We ran r2SCAN + SOC on Hg<sub>2</sub>ZnS<sub>3</sub> (P3m1) (remark: The undoped crystal's own electrons and holes change the coefficient by 10 μV/K or more up to 10¹⁹ per cm³ at 600 K and up to 10¹⁹ at 900 K, and the second set's often at heavier doping and lower temperature too. Those values, of which some even have their sign reversed, hang on the gap, and on giving electrons and holes the same relaxation time. r2SCAN usually makes a gap too narrow. HSE06 gives these bands a gap of 0.97 eV) and found that its intrinsic Seebeck coefficient at 300 K with DOS scattering is -537 uV/K, its intrinsic Seebeck coefficient at 600 K with DOS scattering is -244 uV/K and its intrinsic Seebeck coefficient at 900 K with DOS scattering is -158 uV/K.
When Ca3SnTe4 (P4/mmm) is calculated with HSE06 + SOC, the intrinsic Seebeck coefficient at 600 K with DOS scattering is 138 uV/K and the intrinsic Seebeck coefficient at 900 K with DOS scattering is 148 uV/K.
When lead sulphide (Cmcm) is calculated with r2SCAN + SOC (remark: The undoped crystal's own electrons and holes change the coefficient by 10 μV/K or more up to 10¹⁸ per cm³ at 900 K, and the second set's often at heavier doping and lower temperature too. Those values hang on the gap, and on giving electrons and holes the same relaxation time. r2SCAN usually makes a gap too narrow. HSE06 gives these bands a gap of 1.29 eV), the intrinsic Seebeck coefficient at 600 K with DOS scattering is 198 uV/K and the intrinsic Seebeck coefficient at 900 K with DOS scattering is 105 uV/K.
We ran HSE06 + SOC on Pb<sub>6</sub>S<sub>5</sub> (C2/m) and found that its intrinsic Seebeck coefficient at 300 K with DOS scattering is 15 uV/K, its intrinsic Seebeck coefficient at 600 K with DOS scattering is 18 uV/K and its intrinsic Seebeck coefficient at 900 K with DOS scattering is 22 uV/K.
We ran HSE06 + SOC on Cu<sub>2</sub>InAlSe<sub>3</sub>S (P1) and found that its intrinsic Seebeck coefficient at 900 K with DOS scattering is -853 uV/K.
We ran HSE06 + SOC on AgZn<sub>2</sub>GaSe<sub>4</sub> (Pm) and found that its intrinsic Seebeck coefficient at 300 K with DOS scattering is -892 uV/K, its intrinsic Seebeck coefficient at 600 K with DOS scattering is -466 uV/K and its intrinsic Seebeck coefficient at 900 K with DOS scattering is -316 uV/K.
We ran r2SCAN + SOC on Ca<sub>3</sub>GaAs<sub>3</sub> (Pnma) (remark: The undoped crystal's own electrons and holes change the coefficient by 10 μV/K or more up to 10¹⁹ per cm³ at 900 K, and the second set's often at heavier doping and lower temperature too. Those values hang on the gap, and on giving electrons and holes the same relaxation time. r2SCAN usually makes a gap too narrow. HSE06 gives these bands a gap of 0.95 eV) and found that its intrinsic Seebeck coefficient at 600 K with DOS scattering is 10 uV/K and its intrinsic Seebeck coefficient at 900 K with DOS scattering is -124 uV/K.
We ran r2SCAN + SOC on silicon ditelluride (I-42d) (remark: The undoped crystal's own electrons and holes change the coefficient by 10 μV/K or more up to 10¹⁸ per cm³ at 900 K, and the second set's often at heavier doping and lower temperature too. Those values hang on the gap, and on giving electrons and holes the same relaxation time. r2SCAN usually makes a gap too narrow. HSE06 gives these bands a gap of 1.35 eV) and found that its intrinsic Seebeck coefficient at 600 K with DOS scattering is 97 uV/K and its intrinsic Seebeck coefficient at 900 K with DOS scattering is -58 uV/K.
When rock-salt dysprosium monophosphide is calculated with HSE06, the intrinsic Seebeck coefficient at 300 K with DOS scattering is -6 uV/K, the intrinsic Seebeck coefficient at 600 K with DOS scattering is -11 uV/K and the intrinsic Seebeck coefficient at 900 K with DOS scattering is -15 uV/K.
We ran r2SCAN + SOC on CdZn<sub>3</sub>O<sub>4</sub> (Pmn2<sub>1</sub>) (remark: The undoped crystal's own electrons and holes change the coefficient by 10 μV/K or more up to 10¹⁹ per cm³ at 900 K, and the second set's often at heavier doping and lower temperature too. Those values, of which some even have their sign reversed, hang on the gap, and on giving electrons and holes the same relaxation time. r2SCAN usually makes a gap too narrow. HSE06 gives these bands a gap of 1.98 eV) and found that its intrinsic Seebeck coefficient at 600 K with DOS scattering is -618 uV/K and its intrinsic Seebeck coefficient at 900 K with DOS scattering is -397 uV/K.
When ZrNiGe (Pnma) is calculated with HSE06 + SOC, the intrinsic Seebeck coefficient at 300 K with DOS scattering is -10 uV/K, the intrinsic Seebeck coefficient at 600 K with DOS scattering is -9 uV/K and the intrinsic Seebeck coefficient at 900 K with DOS scattering is -10 uV/K.
When C<sub>11</sub>H<sub>9</sub>CuIN<sub>3</sub>O (P-1) is calculated with r2SCAN + SOC (remark: The undoped crystal's own electrons and holes change the coefficient by 10 μV/K or more up to 10¹⁹ per cm³ at 900 K, and the second set's often at heavier doping and lower temperature too. Those values, of which some even have their sign reversed, hang on the gap, and on giving electrons and holes the same relaxation time. r2SCAN usually makes a gap too narrow. HSE06 gives these bands a gap of 2.62 eV; The holes are so heavy that they may hop rather than move in bands, which the calculation assumes), the intrinsic Seebeck coefficient at 900 K with DOS scattering is -772 uV/K.